First-principles data

With r²SCAN+U, we obtain for As2 Fe1 H6 N1 O8 (P-1) a net magnetization of 0.0 μB/atom.

Calculations on P2 Sr1 Zr1 (R-3m) with DFT-r2SCAN yield a free-carrier plasma energy without interband screening of 1.76 eV, a lowest bare plasma energy over all polarisations of 1.50 eV, a lowest-energy plasmon of 15.95 eV, a solar absorptivity of the opaque material of 59 %, a visible transmittance T_vis at a film thickness of 10 nm of 42 % and a hyperbolic spectral bandwidth Δ(ħω) of 0.00 eV.